When a free-standing (201) film of 8 cation layers cut from antipolar orthorhombic (Pbca) HfO2 (indexed on a 10.0 × 5.2 × 5.0 Å cell, with 6 H2O taken up on each face per 74 Å² cell) is calculated with one-shot HSE06 on r²SCAN+rVV10 orbitals and geometries (remark: not checked against measurements; some molecules are loosely bound and turn easily; sensitive to the arrangement of H; the k-mesh can miss a band edge), the ionisation energy (mean of both faces) is 7.42 eV, the χ (mean of both faces) is 1.34 eV and the calculated energy gap (counting any surface states) is 6.09 eV. We ran DFT-PBEsol on a perovskite CaTiO3 supercell of 8 formula units with 2 Ca replaced by Gd and another 1 Ca removed (stress-free Pm cell, most stable ordering found, pseudocubic frame with a ≤ b ≤ c, single-domain state at 0 K, strain held fixed) (remark: the same calculation in r2SCAN+rVV10 missed its lab check; the perovskite cell's tilts and polarity may come from its cation order; the cell is polar, so this may be a frozen ferroelectric's response; r2SCAN+rVV10 overestimates undoped CaTiO3's permittivity) and found that its ΔD/(ε0 ΔE) along a between E = ±1 MV/cm is 104, its induced polarization along the a axis at E = 1 MV/cm is 9.08 μC/cm² and its energy stored per unit volume at 1 MV/cm in the a direction is 4.38 J/cm³. When an F atom (bonded to C; one of 4 alike) of intact adsorbed hexafluorobutadiene on clean TiN(100) slab (at a coverage of 0.86/nm²) is calculated with r²SCAN ΔSCF on r²SCAN+rVV10 geometries (remark: not checked against measurements; partly dissociated, with a bond stretched by over 18%; at best metastable, as a reacted form is lower), the ΔEB(F 1s) + Φ(adsorbate-free surface), relative to the average over 4 F bonded to C in gaseous C4F6 is -4.63 eV, the initial-state part of the F 1s shift (relative to F bonded to C in gaseous C4F6, a mean over 4 such atoms, after adding the adsorbate-free surface's work function) is -2.23 eV and the final-state (screening) part of the F 1s shift (relative to F bonded to C in gaseous C4F6, a mean over 4 such atoms, after adding the adsorbate-free surface's work function) is -2.40 eV. We ran HISS on a near-interface Si dangling bond backed by three C, SiO2 on the polar faces of 4H-SiC, model 3 (0.6 Å into the 4H-SiC from interface 1, the Si face, (0001), of 4H-SiC against SiO2, total charge 0, reaction: Si• + NH3 → Si-NH2 + H) (remark: one path at one site in one model; the dangling bond's spin starts on another atom; the bonds that change differ from those named; the released atom ends up bonded, not free; not checked against measurements) and found that its ETS − EIS is 0.81 eV, its Ea,rev is 2.04 eV and its ΔE_rxn is -1.23 eV.